Computed values

MoFe (space group Pm-3m) by SevenNet-0 (machine-learned potential) → mixing energy relative to Mo and Fe in the Im-3m structure 69.55 meV atom⁻¹